{"compound": "ordered HfTaTe1.5S0.5Se2", "space_group": "Cm, No. 8", "method": "vdW-DF3-opt2", "electronic DOS in a window of about ±0.4 eV centered on the Fermi energy [states/eV per atom]": 0.435}